{"compound": "K2Hg3Ge2Te8", "space_group": "C2", "method": "PBE", "calculated band gap [eV]": 0.7}
{"compound": "PdNiCu2Sn4", "space_group": "P-3m1", "method": "vdW-DF-C09", "calculated band gap [eV]": 0.0}
{"compound": "cubic ZrO2", "space_group": "Fm-3m", "expt.": "band gap = 5.8 eV (cubic fluorite, indirect)", "method": "PBE0@PBE", "calculated band gap [eV]": 6.1}
{"compound": "LiAg2Al", "space_group": "Fm-3m", "system": "on the lattice of LiAg2In", "method": "LAK", "calculated band gap [eV]": 0.0}
{"compound": "TiSnTeSSe2", "system": "ultrathin sheet, +0.5% biaxial strain in its plane", "method": "HSE06", "remark": "doubtful: the step to a band edge, which was taken from another method's bands, may not hold here", "calculated band gap [eV]": 0.3}
{"compound": "RuNbN2", "space_group": "P4/mmm", "method": "AM05", "calculated band gap [eV]": 0.0}
{"compound": "HgAlO2", "space_group": "R-3m", "method": "rVV10", "calculated band gap [eV]": 0.0}
{"compound": "WCrO6", "system": "ultrathin sheet, on the lattice of WMoO6", "method": "PBE", "remark": "doubtful", "calculated band gap [eV]": 0.7}
{"compound": "BaPI", "space_group": "Cc", "method": "LDA", "calculated band gap [eV]": 0.2}
{"compound": "Sr2InVO6", "space_group": "P4/mmm", "system": "on the lattice of Ba2InVO6", "method": "HSE03", "calculated band gap [eV]": 0.0}
{"compound": "MgCd2HgTe4", "space_group": "Pm", "system": "-0.75% uniaxial strain along [010]", "method": "PBE+D3(BJ)", "calculated band gap [eV]": 0.8}
{"compound": "CsNaHI", "space_group": "P4mm", "method": "LDA", "calculated band gap [eV]": 2.7}